Calculated properties

Q: What does PBEsol give for lacunar spinel Ta4GaSe8?
A: The lattice parameter along the a axis is 10.34 Å, the D_calc is 8.554 g/cm3, the mean nearest-neighbor separation is 2.493 Å and the shortest nearest-neighbor distance is 2.441 Å.
Measurements on it find a = 10.385 Å (cubic lacunar spinel, polycrystal, 298 K, X-ray diffraction).

Task: estimate the PBEsol result for trigonal TiZr2Pb3O9 (P3m1).
Answer: lattice parameter along the a axis 5.759 Å, c-axis lattice parameter 7.165 Å, D_calc 8.036 g/cm3, mean nearest-neighbor separation 2.074 Å and Zr–neighbour distance averaged over the 6 closest atoms 2.097 Å